{"compound": "GeN", "space_group": "Pnnm, #58", "method": "DFT (PBEsol)", "highest zone-centre vibration of the computed cell [cm⁻¹]": 841.4}
{"compound": "BaF4Hg", "space_group": "P4/mmm, #123", "method": "SevenNet-0 (machine-learned potential)", "remark": "without LO-TO splitting", "highest zone-center phonon [cm⁻¹]": 346}